the reaction Si2H6* → 2 SiH3* on Rh(111) precovered with 1.9 acac per nm² (1.57 nm² cell, acac: acetylacetonate) was studied in optB88-vdW//rev-vdW-DF2 (remark: not checked against measurements; an adsorbed state may be short-lived; only a state on top of the layer, and a chemisorbed one may have been missed; it may split as it lands), where its ΔE of reaction with adsorbates at infinite separation equals -3.12 eV.
Within r²SCAN on r²SCAN+rVV10 geometries, the reaction Si-CH3 + HBr → Si-Br + CH4 of one molecule with one Si-CH3 bond in amorphous organosilicate dielectric (SiCOH) averaging 0.33 methyl groups per silicon atom (simulated as Si30C10O55H30) (single site chosen for a low-energy transition state: bond length 1.84 Å, Si under attack with 3 O and 1 C neighbors, departing C with 3 H and 1 Si neighbors and angles to the bond of 111°, 111° and 111°) (remark: the same calculation in r2SCAN+rVV10 missed its lab check on reaction energies; the glass is a bond-switching model) is found to have an E_products − E_reactants (free molecule and empty glass as reactants, byproduct removed to the gas phase) of -0.95 eV.
the step cyclo[C(CH3)(SiCl2)CHCHCHCH]* → (MeCp)* + SiCl2* on scandium/silicon-terminated ScSi(010) (axes c < a < b) was studied in optB88-vdW//rev-vdW-DF2 (remark: not checked against measurements), where its ΔE of reaction with adsorbates at infinite separation equals -1.62 eV.
the reaction cyclo[C(CH2)CHCHCHCH]* → cyclo[C(CH)CHCHCHCH]* + H* on Ir(100) was studied in r²SCAN+rVV10//rev-vdW-DF2 (remark: not checked against measurements), where its ΔE of reaction with adsorbates at infinite separation equals 0.04 eV.
The reaction Cl* + H* → HCl(g) (recombinative desorption) at two bonded surface atoms (Ga-Cl and As-H) on otherwise clean GaAs(110) (1.35 nm² cell) was studied in r²SCAN+rVV10 (remark: not checked against measurements), where its reaction energy ΔEr to the isolated products equals 1.31 eV, its ΔE_rxn (adsorbed products, before desorption) equals 0.99 eV and its energy needed to release the adsorbed product into the gas phase equals 0.33 eV.
The etch step (*Ge)GeF3 + HF(g) + NH3(g) → *GeH + GeF4(g) + NH3(g) (HF breaking the last Ge-Ge back bond, with NH3 as the proton's relay; once the site has reacted with 2 HF) on Ge(111), with one H on each top Ge atom (1.25 nm² cell) was studied in HSE06-D3(BJ)//r²SCAN+rVV10 with a ωB97M-V cluster correction (remark: not checked against measurements; may include the relief of strain in an etched pit), where its relative energy of the separated products (separated reactants = 0) equals 0.12 eV, its E(adsorbed products) − E(separated reactants) equals -0.36 eV and its energy required to desorb both gaseous products equals 0.48 eV.
The reaction As-As + HCl → As-Cl + H-As of one molecule with one As-As bond in amorphous phase of As2Se3 (representative 2.48 Å As–As bond, attacked As with 2 Se + 1 As neighbours, leaving As with 2 Se + 1 As at 97° and 102° to the bond) was studied in rev-vdW-DF2 on r²SCAN+rVV10 geometries (remark: the same calculation in r2SCAN+rVV10 missed its lab check on reaction energies; a learned potential made the glass; the attacked bond doesn't fully break), where its reaction energy relative to the gas-phase molecule and the pristine glass (negative = exothermic) equals 0.33 eV.
Within optB88-vdW//rev-vdW-DF2, NH2* → NH* + H* on Al/Cu-terminated θ-CuAl2(101) (remark: not checked against measurements) is found to have a ΔE of reaction with adsorbates at infinite separation of -0.04 eV.